DFT results

compound	space group	theory	result
W-Zn-Ga compound W2Zn9Ga3	P-3m1	r2SCAN	number of electrons in occupied 5d states per W atom 5.9; barycentre of the filled part of the W 5d band referenced to the Fermi energy -2.55 eV; number of electrons in occupied 3d states per Zn atom 10; barycentre of the filled part of the Zn 3d band referenced to the Fermi energy -7.83 eV; number of electrons in occupied 4s states per Ga atom 1.2; barycentre of the filled part of the Ga 4s band referenced to the Fermi energy -7.18 eV
cesium calcium copper chloride Cs2CaCu2Cl6	C2/m	r2SCAN+rVV10	mean Bader atomic volume of cesium 38.2 Å3; mean Bader atomic volume of calcium 12.8 Å3; mean Bader atomic volume of copper 14.7 Å3; mean Bader atomic volume of chlorine 31.7 Å3
potassium lead chloride K3Pb2Cl8	P-1	r2SCAN+rVV10	elastic modulus c24 0.8 GPa; elastic modulus c25 -0.2 GPa; elastic modulus c26 0.7 GPa; elastic modulus c34 0.2 GPa; elastic modulus c35 -0.2 GPa; elastic modulus c36 0.6 GPa
Ba2InSn3	Fmmm	r2SCAN	L* value 73; CIE 1976 a* coordinate 2; yellowness (b*) 3; CIE 1976 a,b chroma 4
thallium manganese aluminum telluride Tl3MnAl2Te6	C2/m	r2SCAN+rVV10	absolute value of the nuclear quadrupole coupling constant of aluminum 0.806 MHz; highest Al NQR frequency 0.236 MHz
CoTiP2O8	P1	r2SCAN+U	VB1–VB2 splitting in the spin channel of the VBM 0.21 eV; energy offset to the valence-band maximum of the other spin channel 0.83 eV
Au2Ca6N3Cl	P-3m1	r2SCAN	mean Bader charge on calcium atoms 1.42 e; mean Bader charge on gold atoms -0.85 e; mean Bader charge on nitrogen atoms -1.99 e; mean Bader charge on chlorine atoms -0.87 e
TiCsON	Pca2_1	r2SCAN	enthalpy of formation -2.00 eV/atom